Simulation summary

According to DFT (r2SCAN), barium substituting for strontium in tetragonal SrTaNO2 [I4cm] (on 1 of 8 sublattice sites) has a unit-cell parameter a of 5.606 Å, a lattice parameter c of 8.495 Å, an average bond length at the dopant site (8 nearest neighbors) of 2.803 Å and a volume change per atom of 1.339 %.
According to DFT (PBEsol), arsenic substituting for gold in monoclinic Ba2AuS3 [C2/m] (on 1 of 5 sublattice sites) has a unit-cell parameter a of 6.492 Å, a cell parameter along the b axis of 15.50 Å, a lattice parameter c of 4.254 Å, an average bond length at the dopant site (4 nearest neighbors) of 2.492 Å and a volume change per atom of -0.211 %.
At the DFT (r2SCAN) level, Ru substituting for Si in SiN2 [Pa-3] (12.5% Ru) shows a unit-cell parameter a of 4.500 Å, an average bond length at the dopant site (6 nearest neighbors) of 2.012 Å and a volume change per atom of 4.075 %.
According to DFT (r2SCAN), monoclinic Nb4IrPd3Si4 [Pm] has a unit-cell parameter a of 6.449 Å, a cell parameter along the b axis of 3.773 Å and a lattice parameter c of 7.393 Å.
According to DFT (r2SCAN), sodium substituting for calcium in antiperovskite Ca3SnO (doped with 4.76% sodium) has a unit-cell parameter a of 4.812 Å, an average bond length at the dopant site (2 nearest neighbors) of 2.490 Å and a volume change per atom of -0.354 %.
According to r2SCAN+D3(BJ), I substituting for Se (site 6 of 6) in Hf4SSe6Te [P3m1] (1 in 24) has a unit-cell parameter a of 3.760 Å, a lattice parameter c of 25.21 Å, an average bond length at the dopant site (3 nearest neighbors) of 2.953 Å and a volume change per atom of 0.846 %.
At the hybrid DFT (HSE06) level, sulfur substituting for oxygen (2-fold site) in orthorhombic LuSeO3Cl [Pnma] (on 1 of 12 sublattice sites) shows a unit-cell parameter a of 7.702 Å, a cell parameter along the b axis of 6.842 Å, a lattice parameter c of 8.746 Å, a mean shortest interatomic distance from the doping site of 2.108 Å and a volume change per atom of 5.766 %.
At the DFT (r2SCAN) level, germanium substituting for silicon in tau4-FeAl3Si2 [Pbcn] (on 1 of 8 sublattice sites) shows a unit-cell parameter a of 6.049 Å, a cell parameter along the b axis of 6.045 Å, a lattice parameter c of 9.419 Å, an average bond length at the dopant site (9 nearest neighbors) of 2.650 Å and a volume change per atom of 0.921 %.